According to DFT (PBEsol), Sn2GeSi3N8 in Pm ((001) biaxial strain, ε∥ = +2.25%, ε⊥ = 0) has an electron effective mass m* of 0.29 mₑ.

According to DFT (PBE), SnZrHf2O8 in I-42m has an electron effective mass m* of 0.84 mₑ.

At the DFT-LDA level, PbCdTe2 in P3m1 shows an electron effective mass m* of 0.30 mₑ.

At the r2SCAN+rVV10 level, a 2D sheet of TiBr2 shows an electron effective mass m* of 1.18 mₑ.

At the WC level, a 2D sheet of AuCl (under an in-plane biaxial strain of +1%) shows an electron effective mass m* of 3.03 mₑ.

At the PW91 level, CdZn3S4 in Amm2 shows an electron effective mass m* of 0.17 mₑ.

At the PBE+D3(BJ) level, Zn2Mg3Se5 in Immm (remark: doubtful) shows an electron effective mass m* of 0.23 mₑ.

According to DFT (PBEsol), TaScBa2O6 in Pmm2 ((010)-plane biaxial strain: -1%) (remark: doubtful) has an electron effective mass m* of 0.42 mₑ.

According to PBE+D3(BJ), Mo2WS6 in Cm (remark: doubtful) has an electron effective mass m* of 0.61 mₑ.

At the WC level, Na2SiO3 in Cmc21 ((010)-plane biaxial strain: +2%) shows an electron effective mass m* of 0.47 mₑ.

According to DFT (PBE), YF3 in Pm-3m has an electron effective mass m* of 0.66 mₑ.

According to DFT-LDA, Ga4TeSeS2 in P3m1 has an electron effective mass m* of 0.11 mₑ.